Q: What does DFT (r2SCAN) give for Cr3C2 (space group Pnma)?
A: The spin magnetic moment of Cr is 1.62 Bohr magnetons.